DFT results

Crystal & Space group & Functional & Net magnetic moment [μB/atom] \\
\hline
hexagonal Zr5Ge3 & No. 193 & r²SCAN & 0.00 \\
monoclinic YbV31C31H & No. 12 & r²SCAN & 0.00 \\
PbSn2WSe5 & Pc & HSE06+D3 & 0.00 \\
Ba3AuO4 & Pmma & r2SCAN+rVV10 & 0.00 \\